pyrite-type zinc diselenide (Pa-3) by r2SCAN+rVV10 → volume 20.6 Å^3/atom
kesterite-type Cu₂ZnSiTe₄ by r2SCAN+rVV10 → magnetization M 0.00 Bohr magnetons per atom
Na2MgGeO4 (Pc) by r2SCAN → D_calc 3.22 g/cm^3, formation energy ΔEcp relative to the most competing phases -6 meV per atom, cohesive energy of the solid 4.60 eV atom⁻¹
Y₃CdN (Pm-3m) by r2SCAN → magnetization M 0.00 Bohr magnetons per atom
BaTe₂ (barium ditelluride) (I4/mcm) by r2SCAN → volume 39.5 Å^3/atom
MnGa₂(102) (P4/mmm) by r2SCAN → surface energy γ 1.17 J m-2
Hf₃Co₄Ge₂Si₂(015) (Immm) by r2SCAN → surface energy γ 2.09 J m-2
CdCl2 (R-3m) by rev-vdW-DF2 → magnetization M 0.00 Bohr magnetons per atom